{"formula": "ordered MoS0.5Se0.5Te", "sg": "R3m", "case": "+2.4% biaxial strain parallel to (0001), zero out-of-plane strain", "xc": "DFT-HSE06", "calculated energy gap [eV]": 0.52}
{"formula": "NaScO2", "sg": "R3m", "xc": "SCAN", "calculated energy gap [eV]": 4.75}
{"formula": "ordered In0.25Ga0.25Al0.5N", "sg": "Amm2", "xc": "LC-ωPBE", "remark": "doubtful: the run may have ended in a false, metastable or unconverged electronic or spin state", "calculated energy gap [eV]": 8.24}
{"formula": "CsRb2TeF", "sg": "P4/mmm", "xc": "N12-SX", "calculated energy gap [eV]": 2.92}